Simulation summary

formula  symmetry  theory  remark  result
monoclinic TiMnCa2O6  P2_1/c  PBE  -  largest atom-resolved magnetic moment 2.33 μ_B; Js 0.00 T; energy change from FM to the most stable non-FM ordering -28 meV per magnetic atom
LiLa2NiO5  Cmcm  r2SCAN  the magnetic order is undecided  largest atom-resolved magnetic moment 0.85 μ_B; Js 0.11 T; magnitude of the spin polarization at the Fermi level 100 %; energy change from FM to the most stable non-FM ordering 2.6 meV per magnetic atom
monoclinic Tc2Os2Sr3O12  Pm  r2SCAN  -  largest atom-resolved magnetic moment 1.28 μ_B; Js 0.00 T
LaFeRh4  Cmmm  PBE  -  largest atom-resolved magnetic moment 2.67 μ_B; Js 0.00 T; magnitude of the spin polarization at the Fermi level 0.0 %; energy change from FM to the most stable non-FM ordering -6 meV per magnetic atom